Compound; System; Theory; Remark; Gibbs energy rise at 25 °C (between the two points that set ωB97M-V's barrier) [kJ/mol]
H3PO4-assisted hydrolysis of the Si–N bond of SiH-NH at a corner of the Si4(NH)6 cage (silicon nitride cluster model, other corners H-terminated) in aqueous solution; with 3 extra explicit water molecules and 1 M etchant, via an associative route; B3LYP-D4/C-PCM; "this method missed its lab check; rough, as its top isn't a saddle; ωB97M-V's Si-N barriers are far below those from measured etch rates"; 17.7
the aqueous cleavage of the Si-N bond of Si(OH)3-NHSiF3 (a cluster model of silicon nitride) by water; 3 further explicit waters, in pure water, associative path; B3LYP-D4/C-PCM; "this method missed its lab check; ωB97M-V's Si-N barriers are far below those from measured etch rates"; 89.9